Calculations on Ta3LuO9 (space group P2_1/m, #11) with r2SCAN+rVV10 yield a ρ of 9.17 g/cm³, an energy relative to competing phases of 7 meV atom⁻¹ and an E_coh of 7.58 eV per atom. Calculations on Al2Ni4Mg3 (space group P-3m1, #164) with r²SCAN yield an E_form of -0.30 eV per atom.